Simulation summary

r2SCAN run on (11-20) Hf4AuSnN2 surface (P-6m2), 4.8 Å film finished: calculated band gap = 0.00 eV
r2SCAN run on SiGe (P-6m2), (0001) surface, 6.4 Å film, hydrogen-capped finished: calculated band gap = 1.29 eV; vs measured: Si0.5Ge0.5 (alloy, amorphous): optical gap 1.43 eV (film, hydrogenated a-Si,Ge:H, about 50 at.% Ge, magnetron sputtered, Tauc plot)
HSE06 run on (001) Nb2NiGe2 surface (C2/m), 8.2 Å film finished: calculated band gap = 0.00 eV
HSE06 run on (110) Ti5NiGa4 surface (P4/mmm), 5.9 Å film finished: calculated band gap = 0.00 eV
HSE06 run on Hf2TaNbCr2N6 (C2) finished: calculated band gap = 0.00 eV
r2SCAN+SOC run on (110) YZrZn2 surface (P4/mmm), 7.2 Å film finished: calculated band gap = 0.00 eV
PBEsol run on (0001) MgSnP surface (R-3m), 9.1 Å film finished: calculated band gap = 0.21 eV
HSE06 run on (010) Ag2Cu3In surface (Cm), 4.6 Å film finished: calculated band gap = 0.00 eV
LDA run on RuCoSi2 (P21) finished: calculated band gap = 0.00 eV
PBEsol run on (001) CaTiF6 surface (Fm-3m), 8.2 Å film finished: calculated band gap = 4.86 eV
HSE06 run on Rh6Al6Si2Ge (R-3) finished: calculated band gap = 0.00 eV
HSE12 run on (010) Sc3SiTe2 surface (C2/m), 6.0 Å film finished: calculated band gap = 0.00 eV
r2SCAN run on (11-20) wurtzite CdO surface (P63mc), 5.4 Å film finished: calculated band gap = 1.18 eV; vs measured: bulk CdO (phase not stated): band gap 0.84 eV (indirect)
r2SCAN+SOC run on Np2SO (P4/mmm) finished: calculated band gap = 0.00 eV
HSEsol run on Ge4S2SeTe (R3m), (11-20) surface, 9.8 Å film finished: calculated band gap = 1.22 eV
B3PW91 run on MgAcGeBr (C2/m) finished: calculated band gap = 1.82 eV
HSE06 run on (110) Pt3Au surface (Pmmm), 9.1 Å film finished: calculated band gap = 0.00 eV
PBEsol run on (110) MgZnSe2 surface (I-42d), 4.1 Å film finished: calculated band gap = 2.73 eV
HSE06 run on (100) B5P2AsSb2 surface (C2), 15.3 Å film finished: calculated band gap = 0.84 eV
r2SCAN+rVV10 run on Co3NiSe8 (C2/m) finished: calculated band gap = 0.00 eV
PBEsol+DMFT run on (010) Mn2Rh3Ge surface (Cmmm), 6.4 Å film finished: calculated band gap = 0.00 eV
MS1 run on (110) CaY2Se4 surface (Imma), 5.8 Å film finished: calculated band gap = 2.60 eV
r2SCAN run on Li2CaAg2As2 (R-3m), (10-11) surface, 7.5 Å film finished: calculated band gap = 0.47 eV
vdW-DF-C09 run on (10-10) AuZn5 surface (P-62m), 12.4 Å film finished: calculated band gap = 0.00 eV
HSE06 run on LaCN2F, (110) slab, about 13 Å thick (on the ordered crystal's own axes) finished: calculated band gap = 4.11 eV
HSE06 run on (110) Ru2NiCu surface (P4/mmm), 5.4 Å film finished: calculated band gap = 0.00 eV
HSE06 run on CaLa2Ru (C2/m) finished: calculated band gap = 0.00 eV
HSE06 run on InVSe2 (P-6m2), (11-20) surface, 4.9 Å film (remark: doubtful) finished: calculated band gap = 0.25 eV
HSE06 run on (11-20) Ga4BAs3Sb2 surface (R3m), 8.0 Å film finished: calculated band gap = 1.11 eV
HSE06 run on Sc4PdNi3 (R-3m) finished: calculated band gap = 0.00 eV
PBEsol run on CrFe2Rh (I4/mmm), (100) surface, 5.4 Å film (remark: doubtful) finished: calculated band gap = 0.00 eV
optB86b-vdW+SOC run on (11-20) CeAl2Ge2 surface (P-3m1), 6.4 Å film finished: calculated band gap = 0.00 eV